PBEsol+D3 gives lithium hexafluorostannate in R3 a m<sub>e</sub>* of 0.86 m0.